Within r2SCAN, Te on As's site in zinc-blende AlAs [F-43m] (charge +1) (remark: such values missed their lab check, which had only other elements; one k-point can split like atoms by about 0.3 eV) is found to have a mean initial-state Al 2p binding energy shift of 4 atoms at 2.7 Å from the defect centre, relative to the pristine crystal of 0.57 eV.